Computed values

According to DFT-LDA, NaInCl4 (space group P3m1) has an electron effective mass of 0.24 m_e.

According to rev-vdW-DF2, Ag5FCl4 (space group I4/mmm) has a hole effective mass m<sub>h</sub>* harmonically averaged over directions of 2.118 m_e.

According to rSCAN, PbGeSi<sub>14</sub> (space group No. 115) (remark: doubtful: the gap is so narrow that the bands may be inverted) has an electron effective mass of 0.20 m_e.

According to DFT (PBEsol), TiNbAl6 (space group C2/m) has a unit cell dimension a of 9.391 angstrom, a unit-cell edge length b of 3.815 angstrom, a c lattice constant of 7.637 angstrom, a mass per unit volume of 4.023 g/cm³, a mean nearest-neighbour distance of 2.695 angstrom and a conventional unit cell angle β of 114.1 °.

According to DFT (PBE), Zn<sub>3</sub>Cd<sub>2</sub>Se<sub>4</sub>Te (space group No. 44) (-3% (001) biaxial strain) has an electron effective mass of 0.06 m_e.

At the DFT-LDA level, TaAl (space group Cmmm) shows a density of states within about 0.2 eV of the Fermi energy of 0.358 states/eV per atom and a ⟨v<sub>F</sub>⟩ of 5.605 10⁵ m/s.

At the DFT (PBEsol) level, TaPb<sub>2</sub>LuO<sub>6</sub> (space group No. 146) shows a C13 of 75.70 GPa, a C33 of 113.3 GPa, a C44 of 41.14 GPa, a VRH Poisson's ratio of 0.338, a longitudinal wave speed c<sub>L</sub> in a polycrystal of 4.121 km/s and a S-wave velocity of the polycrystalline material of 2.040 km/s.

According to PET-OMAD-S (machine-learned potential), Ni<sub>3</sub>CoSi<sub>8</sub> (space group No. 47) (-2% (001) biaxial strain) has a strain energy E<sub>s</sub> of 9.576 meV atom⁻¹ and a direction-averaged in-plane stress σ<sub>ip</sub> (positive for tension) of -6.067 GPa.

At the DFT (PBEsol) level, Co<sub>2</sub>BaPAs (space group No. 107) shows a heat of formation of -0.77 eV atom⁻¹.

At the DFT (PBEsol) level, VTiO<sub>4</sub> (space group No. 11) (uniaxial strain ε = -1% along [010]) shows a magnetization M of 0.17 μB per atom.

At the DFT (PBEsol) level, TiTaC2 (space group C2/m) (+0.75% uniaxial strain along [001]) shows an atomic volume of 10.5 A^3/atom.

At the DFT (PBE) level, TaWCo6 (space group P4/mmm) shows a density of states within about 0.2 eV of the Fermi energy of 0.898 states/eV per atom.

According to RPBE, Cd<sub>2</sub>PbS<sub>3</sub> (space group No. 1) (remark: doubtful: the cells may differ in a second way, such as a distortion that only some of them made, so their differences needn't come from the stated change) has an energy per atom referenced to the Imm2 atomic arrangement of 33.85 meV atom⁻¹.

At the LDA (VWN) level, WMoS3Te (space group P3m1) (-1.5% biaxial strain in the (0001) plane) shows a calculated bandgap of 0.47 eV.

At the DFT (PBEsol) level, AlScY<sub>2</sub>O<sub>6</sub> (space group No. 187) (external pressure of 6 GPa) shows a ΔV/V<sub>0</sub> of -3.215 %.

According to DFT (PBEsol), ordered ZnS<sub>0.5</sub>Se<sub>0.5</sub> (space group No. 156) (+1.2% (0001) biaxial strain) has a wavenumber of the lowest-lying optical phonon at the Brillouin zone centre (negative if imaginary) of 32.20 cm⁻¹, a direction-averaged optical dielectric constant of 6.734 and a long-wavelength index of refraction (isotropic average) of 2.595.